Simulation summary

Task: estimate the r²SCAN result for a (101) slab of Li3RhH6 [Pnma, No. 62] (H (out of LiH) termination above Li, Li (out of LiH) and 2 H).
Answer: theoretical surface gap 2.88 eV

Q: What does r2SCAN with HSE06 band edges give for Zr on Er's site in ErCuS2 [Pnma] (remark: further charges may be stable)?
A: The number of unpaired electrons outside 4f shells in charge state +1 is 0.00 and the number of unpaired electrons outside 4f shells in charge state 0 is 1.

Q: What does r2SCAN+rVV10 give for BeBrF [P2_1/c, No. 14]?
A: The E_exf per unit area is 8.6 meV/Å^2, the E_exfol/atom is 24 meV atom⁻¹, the interlayer binding energy without relaxation of the isolated layer is 10.6 meV/Å^2 and the ionisation energy I of the free-standing layer is 7.98 eV.

Task: estimate the r²SCAN result for the (112) surface of SrGa4 [I4/mmm] (ending in Ga over SrGa2).
Answer: outward relaxation of surface Ga atoms relative to the slab center -0.13 angstrom

Task: estimate the r²SCAN result for a (103) slab of SrMn2As2 [I4/mmm, No. 139] (Mn termination above As).
Answer: directionally averaged tensile surface stress 1.0 N/m

Q: What does r²SCAN give for the (101) surface of NdRh2P2 [P4/nmm] (ending in P over Rh)?
A: The directionally averaged tensile surface stress is 1.2 N/m.

Task: estimate the r²SCAN result for V_Ba^{×} in high-temperature barium germanate (Ba-rich limit).
Answer: formation energy 11.09 eV

Q: What does r2SCAN with HSE06 band edges give for N_Se in copper germanium selenide [Cc, No. 9] (Wyckoff position 4a at (0.38, 0.08, 0.13), chemical potentials most favourable to the defect) (remark: further charges may be stable)?
A: The formation energy at the VBM for charge state -1 is 2.52 eV.

Task: estimate the r2SCAN+U result for the (101) surface of Ca5MnO6 [C2/m] (ending in Ca5MnO6 over Ca5MnO6).
Answer: m_loc of the uppermost Mn sites 4.24 μB

Q: What does HSE06 give for Zn on Ga's site next to interstitial F in wurtzite GaN [P63mc] (remark: Zn_Ga–F_i can rearrange into a lower defect; shallow levels aren't counted)?
A: The minimum stable defect charge q is -2 e.

Task: estimate the r2SCAN+rVV10 on a learned potential's paths result for interstitial Li diffusion in NaLiCdBr4 [Imma, No. 74] (ion charge: 1, path: the easiest).
Answer: diffusion energy barrier 0.17 eV

Task: estimate the r²SCAN result for a (010) slab of SrAl2SiO3N2 [P2_12_12_1, No. 19] (N (out of AlN) termination above Al (out of AlN), Sr, O, AlON, SiO, SiO, AlON, O, Sr, AlN, AlN and Sr, from the bulk band edges).
Answer: ionization potential 5.81 eV

Q: What does r²SCAN give for a (110) slab of Mg3Nb2O8 [C2/m, No. 12] (half a plane of Mg termination above O, O, Mg and Nb, from the bulk band edges)?
A: The ionization potential is 6.26 eV.

Q: What does r2SCAN with HSE06 band edges give for N on S's site in CoSbS3 [Pnma] (site 4c at 0.28 0.25 0.21, in the growth that favours it most)?
A: The ΔH_f (E_F = E_VBM + E_g/2) is 2.47 eV.

Task: estimate the r2SCAN+rVV10 with HSE06 band edges result for V_In in InAl4Sb5 [Imm2, No. 44] (growth conditions giving the lowest defect formation energy) (remark: further charges may be stable).
Answer: ΔH_f (E_F = E_VBM + E_g/2) 1.71 eV

Task: estimate the r²SCAN result for a (10-1) slab of pseudowollastonite-type strontium germanate (O termination above Sr, from the bulk band edges).
Answer: EA 3.15 eV

Task: estimate the r²SCAN result for a configurationally random alloy of CoAl0.233Ga0.767 [Pm-3m, No. 221].
Answer: V/N 11.6 Å³ per atom

Q: What does r²SCAN give for a (101) slab of C16 Zr2Ni [I4/mcm, No. 140] (Zr termination above Ni)?
A: The work function φ is 3.52 eV.

Q: What does r²SCAN give for a (101) slab of CaCu [P2_1/m, No. 11] (Cu termination above 4 Ca)?
A: The work function φ is 2.78 eV.

Task: estimate the HSE06 result for a (001) slab of Ti2Ni2GaSb [I-42d, No. 122] (Ti termination above GaSb, from the bulk band edges).
Answer: EA 3.94 eV

Task: estimate the r²SCAN result for a (103) slab of Sr3Nb2O7 [I4/mmm, No. 139] (half a plane of O termination above Sr).
Answer: surface energy σ 1.11 J/m2

Task: estimate the r2SCAN with HSE06 band edges result for K_Ba in double perovskite barium magnesium tungstate (remark: further charges may be stable).
Answer: zero-phonon line for electron capture in charge state 0 3.53 eV, d_FC (electron capture, initial charge state 0) 1.18 eV, average phonon energy ⟨ħω⟩ for electron trapping at a defect of charge 0 49 meV, lower-bound Huang-Rhys factor for capture of an electron by the defect with charge 0 24.1, classical electron capture barrier ΔE_b (initial charge 0) 1.17 eV and free-to-bound emission peak (radiative electron capture, initial q = 0) 2.35 eV

Q: What does r²SCAN give for a (110) slab of beta-hafnium molybdate [C2/c, No. 15] (O termination above half a plane of Mo, O, O, 2 O and MoO, from the bulk band edges)?
A: The ionization potential is 9.91 eV.

Q: What does r²SCAN give for the interchange of one Fe atom and one Nb atom in Nb4Fe2N [Fd-3m, No. 227] (charge: 0)?
A: The ΔE for site exchange of a nearby atom pair is 1.03 eV.